Calculated properties

| Compound | Symmetry | Theory | r2SCAN E_ads(CH4, molecular) [eV] |
|---|---|---|---|
| orthorhombic RuPaY2(031) slab | Pnma, orthorhombic | r²SCAN | -0.18 |
| orthorhombic NiTh2La(011) slab | Pnma, orthorhombic | r²SCAN | -0.18 |
| orthorhombic GaPtPd(210) slab | Pnma, orthorhombic | r²SCAN | -0.12 |
| orthorhombic PaCa2B6C6(001) slab | Pbam, orthorhombic | r²SCAN | -0.32 |